Computed values

- hexagonal-diamond germanium(0001), 9.9 Å film, hydrogen-capped: HSE03 calculated VBM–CBM gap 0.77 eV
- cobalt metatitanate (R-3, no. 148): PBE+rVV10L magnetic moment per atom 0.60 Bohr magnetons per atom
- α-SnO (P4/nmm), sheet, 4 layers: rev-vdW-DF2 calculated minimum direct band gap 1.808 eV; vs expt.: bulk SnO (P4/nmm): smallest direct gap 2.5 eV
- ordered Sn0.75Ge0.25O2 (Immm, no. 71), Ga_Sn center (site 2 of 2), 1 in 6: SevenNet-0 (machine-learned potential) energy of substitution 0.96 eV